Computed values

Calculations on Tc on the Al site (TcAl) in aluminum nitride (charge +1, spin 1/2, about Cs symmetry, nucleus: Al with 4 N at 1.87 to 1.92 Å, 2.97 Å from the atom with the most spin, mean of 2 alike) with r2SCAN on HSE06 geometries (remark: the isotropic part lacks core polarization) yield an isotropic ²⁷Al hyperfine coupling a of 7.22 MHz and an axial ²⁷Al hyperfine coupling b (A∥ = a + 2b) of 0.86 MHz.

With r2SCAN on HSE06 geometries, we obtain for the Ca–N complex (CaAl–NO) in alpha-alumina in R-3c (charge -1, spin 1/2, about C1 symmetry, nucleus: Al with 5 O at 1.88 to 1.97 Å and 1 N at 1.96 Å, 1.96 Å from the atom with the most spin) (remark: the isotropic part lacks core polarization) an isotropic ²⁷Al hyperfine coupling a of -22.4 MHz and an axial ²⁷Al hyperfine coupling b (A∥ = a + 2b) of 0.91 MHz.